DFT results

crystal & space group & case & theory & substitution energy [eV] \\
\hline
WMoSSe3 & Pmm2 & Cl substituting for S, 1 in 8 & SevenNet-l3i5+D3(BJ) (machine-learned potential) & 0.29 \\